| Crystal | Symmetry | Case | Functional | Surface energy [J/m²] |
|---|---|---|---|---|
| Sr2Ni2Sn2N | C2/m | (010) surface, 10.4 Å film | DFT-PBEsol | 1.1 |